Crystal & Space group & Method & Remark & Heat of formation [eV atom⁻¹] \\
\hline
PbBe2LiGe & P4/nmm, No. 129 & DFT-PBEsol & doubtful: it includes the strain energy of another functional's geometry & 0.15 \\
ZrAl2BaO6 & I-42m, No. 121 & DFT-r2SCAN & - & -3.23 \\